First-principles data

[DFT (r2SCAN)] CaAl2SiO6 (space group Cc): C44 = 109 GPa, C55 = 74.4 GPa, C66 = 93.2 GPa, C15 = 24.3 GPa, C25 = 16.0 GPa, C35 = -3.5 GPa
[r2SCAN + spin-orbit coupling] Hg3BeTe4 (space group I-42m), holes in the valence band (remark: The undoped crystal's own electrons and holes change the coefficient by 10 μV/K or more up to 10¹⁹ per cm³ at 600 K and up to 10¹⁹ at 900 K, and the second set's often at heavier doping and lower temperature too. Those values, of which some even have their sign reversed, hang on the gap, and on giving electrons and holes the same relaxation time. r2SCAN usually makes a gap too narrow. HSE06 gives these bands a gap of 0.60 eV): largest ratio of power factor to scattering time at 300 K = 4.8 ×10¹⁰ W/(m K² s), largest ratio of power factor to scattering time at 600 K = 14 ×10¹⁰ W/(m K² s), largest ratio of power factor to scattering time at 900 K = 26 ×10¹⁰ W/(m K² s)
[DFT (r2SCAN)] CaPtIn (space group Pnma): mean onsite force constant of the calcium atoms = 64 N/m, mean onsite force constant of the platinum atoms = 90 N/m, mean onsite force constant of the indium atoms = 105 N/m
[r2SCAN + spin-orbit coupling] calcium stannate (CaSnO3) (space group Imma), holes in the valence band: Seebeck coefficient α for a doping density of 1e+18/cm³ at 900 K = 849 uV/K, Seebeck coefficient α for a doping density of 1e+19/cm³ at 900 K = 651 uV/K, Seebeck coefficient α for a doping density of 1e+20/cm³ at 900 K = 453 uV/K, Seebeck coefficient α for a doping density of 1e+21/cm³ at 900 K = 261 uV/K
[PBEsol + spin-orbit coupling] LaMg2AuSn (space group I4mm): energy of the highest-frequency phonon mode = 36 meV
[DFT (r2SCAN)] CaNb2O4 (space group Pbcm): vibrational contribution to the free energy at 50 K = 71 meV/atom, vibrational contribution to the free energy at 100 K = 70 meV/atom, vibrational contribution to the free energy at 200 K = 64 meV/atom, vibrational contribution to the free energy at 298 K = 52 meV/atom, vibrational contribution to the free energy at 600 K = -22 meV/atom, vibrational contribution to the free energy at 1000 K = -176 meV/atom
[r2SCAN+rVV10] palladium phosphide sulfide (PdPS) (space group Pbcn), for T = 600 K: lattice contribution to the thermal conductivity parallel to a = 1.7 W/(m K), κ_lat (b axis) = 13 W/(m K), lattice thermal conductivity along [001] = 16 W/(m K)
[r2SCAN+rVV10] C5HF4N (space group Pnma): vibrational contribution to the free energy at 50 K = 141 meV/atom, vibrational contribution to the free energy at 100 K = 139 meV/atom, vibrational contribution to the free energy at 200 K = 130 meV/atom, vibrational contribution to the free energy at 298 K = 116 meV/atom, vibrational contribution to the free energy at 600 K = 50 meV/atom, vibrational contribution to the free energy at 1000 K = -83 meV/atom
[r2SCAN + spin-orbit coupling] Sr2Ca2Bi2S (space group I4/mmm), holes (remark: The undoped crystal's own electrons and holes change the coefficient by 10 μV/K or more up to 10¹⁸ per cm³ at 900 K, and the second set's often at heavier doping and lower temperature too. Those values hang on the gap, and on giving electrons and holes the same relaxation time. r2SCAN usually makes a gap too narrow): largest ratio of power factor to scattering time at 300 K = 3.6 ×10¹⁰ W/(m K² s), largest ratio of power factor to scattering time at 600 K = 11 ×10¹⁰ W/(m K² s), largest ratio of power factor to scattering time at 900 K = 19 ×10¹⁰ W/(m K² s)
[DFT (r2SCAN)] Cu3O2F2 (space group P2_1/c), for T = 300 K: median free path of the heat carriers = 28 nm, median vg of heat-carrying phonons = 2.4 km s⁻¹, median lifetime of the phonons responsible for heat conduction = 9.2 ps
[r2SCAN + spin-orbit coupling] diniobium carbide (Nb2C) (space group P-3m1) (remark: The undoped crystal's own electrons and holes change the coefficient by 10 μV/K or more up to 10²¹ per cm³ at 300 K, up to 10²¹ at 600 K and up to 10²¹ at 900 K, and the second set's often at heavier doping and lower temperature too. Those values, of which some even have their sign reversed, hang on the overlap, and on giving electrons and holes the same relaxation time. r2SCAN can close a real gap. HSE06 gives these bands no gap): intrinsic Seebeck coefficient along the a axis at 300 K = -25 uV/K, intrinsic Seebeck coefficient along the a axis at 600 K = -38 uV/K, intrinsic Seebeck coefficient along the a axis at 900 K = -40 uV/K, intrinsic Scc(300 K) = -23 uV/K, intrinsic Scc(600 K) = -37 uV/K, intrinsic Scc(900 K) = -44 uV/K
[r2SCAN + spin-orbit coupling] cubic mercuric fluoride (remark: The undoped crystal's own electrons and holes change the coefficient by 10 μV/K or more up to 10¹⁸ per cm³ at 900 K, and the second set's often at heavier doping and lower temperature too. Those values hang on the gap, and on giving electrons and holes the same relaxation time. r2SCAN usually makes a gap too narrow. HSE06 gives these bands a gap of 2.48 eV): equilibrium electron-hole pair density of the undoped crystal at 600 K = 2.2e+15 cm^-3, equilibrium electron-hole pair density of the undoped crystal at 900 K = 1.6e+17 cm^-3
[r2SCAN + spin-orbit coupling] BaSrAg2As2 (space group P-3m1), n-type carriers (remark: The undoped crystal's own electrons and holes change the coefficient by 10 μV/K or more up to 10¹⁹ per cm³ at 600 K and up to 10¹⁹ at 900 K, and the second set's often at heavier doping and lower temperature too. Those values, of which some even have their sign reversed, hang on the gap, and on giving electrons and holes the same relaxation time. r2SCAN usually makes a gap too narrow. HSE06 gives these bands a gap of 0.52 eV): Seebeck coefficient α for a doping density of 1e+18/cm³ at 300 K = -236 uV/K, Seebeck coefficient α for a doping density of 1e+19/cm³ at 300 K = -182 uV/K, Seebeck coefficient α for a doping density of 1e+20/cm³ at 300 K = -158 uV/K, Seebeck coefficient α for a doping density of 1e+21/cm³ at 300 K = -52 uV/K
[r2SCAN+rVV10] Ni3P2Se8 (space group P-3m1), at 300 K: intragrain lattice thermal conductivity along a for a grain size of 100 nm = 1.4 W/(m K), grain-interior phonon thermal conductivity parallel to b at 100 nm grain size = 1.4 W/(m K), grain-interior phonon thermal conductivity parallel to c at 100 nm grain size = 0.97 W/(m K)
[DFT (r2SCAN)] Ca3P4 (space group Fdd2): mean onsite force constant of the calcium atoms = 80 N/m, mean onsite force constant of the phosphorus atoms = 126 N/m
[DFT (r2SCAN)] YbRhIn2 (space group Cmcm): calculated Eg = 0.00 eV